DFT results

| compound | space group | method | per-atom electron population of the occupied Pb(6s) states | barycentre of the filled part of the Pb 6s band referenced to the valence band edge E_v [eV] | per-atom electron population of the occupied Pb(6p) states | barycentre of the filled part of the Pb 6p band referenced to the valence band edge E_v [eV] | per-atom electron population of the occupied F(2p) states | barycentre of the filled part of the F 2p band referenced to the valence band edge E_v [eV] |
|---|---|---|---|---|---|---|---|---|
| FrNaPbF6 | P312 | DFT (r2SCAN) | 0.8 | -5.52 | 0.7 | -2.21 | 5.6 | -0.89 |